PBEsol+DMFT run on VPt3Se6Te2 (space group P3m1), -1% uniaxial strain along [11-20] finished: largest lasting magnetic moment of any d shell in the paramagnetic regime = 2.072 μ_B, max. instantaneous d moment = 2.497 μ_B
PBEsol+DMFT run on intermetallic MgCdNi4Ga2 (space group Cmmm) finished: largest lasting magnetic moment of any d shell in the paramagnetic regime = 0.070 μ_B, max. instantaneous d moment = 0.929 μ_B, mass enhancement m*/m = 1.298
PBEsol+DMFT run on intermetallic Nb2CoNi3 (space group Cmmm) finished: largest lasting magnetic moment of any d shell in the paramagnetic regime = 0.163 μ_B, max. instantaneous d moment = 1.751 μ_B, mass enhancement m*/m = 1.311
PBEsol+DMFT run on Mn2Ga5 (space group P4/mbm), -1.5% biaxial strain in the (001) plane finished: largest lasting magnetic moment of any d shell in the paramagnetic regime = 2.084 μ_B, max. instantaneous d moment = 2.699 μ_B
PBEsol+DMFT run on yttrium ruthenate pyrochlore, under biaxial strain of -3% in the (001) plane, other dimensions fixed finished: largest lasting magnetic moment of any d shell in the paramagnetic regime = 1.593 μ_B, max. instantaneous d moment = 2.031 μ_B, mass enhancement m*/m = 4.288
PBEsol+DMFT run on intermetallic YRuIr (space group Imma) finished: largest lasting magnetic moment of any d shell in the paramagnetic regime = 0.189 μ_B, max. instantaneous d moment = 1.565 μ_B, mass enhancement m*/m = 1.139
PBEsol+DMFT run on intermetallic Cr3RuAl4 (space group P4/mmm) finished: largest lasting magnetic moment of any d shell in the paramagnetic regime = 3.256 μ_B, max. instantaneous d moment = 3.539 μ_B
PBEsol+DMFT run on intermetallic TaMnNi5Rh (space group Pmmm), [010] axis strained uniaxially by +1.6% finished: largest lasting magnetic moment of any d shell in the paramagnetic regime = 3.676 μ_B, max. instantaneous d moment = 3.812 μ_B